Calculated properties

Substitutional Ca on the Si site (Ca_Si) in β-silicon nitride was studied in HSE06 (remark: this charge state isn't settled), where its nearest-neighbour Ca–N distance, charge state +4 equals 2.32 Å, its displacement of Ca from the lattice site in charge state +4 equals 1.99 Å, its nearest-neighbour Ca–N distance, charge state +1 equals 2.25 Å, its displacement of Ca from the lattice site in charge state +1 equals 2.24 Å, its nearest-neighbour Ca–N distance, charge state 0 equals 2.23 Å and its displacement of Ca from the lattice site in charge state 0 equals 2.23 Å.